compound, space group, theory, colour CIELAB (L*), colour CIELAB (a*), colour CIELAB (b*), colour CIELAB (C*)
ScCuZnIn, F-43m, DFT (r2SCAN), 80, 2, 7, 7
Zr2TiN3, "I4/mmm, #139", DFT (r2SCAN), 91, 0.00, 22, 22
LuCu6O8I, "Fm-3m, #225", DFT (r2SCAN), 58, 4, -5, 6
La3RhGa3Ge2, "P-62m, #189", DFT (r2SCAN), 78, 2, 1, 2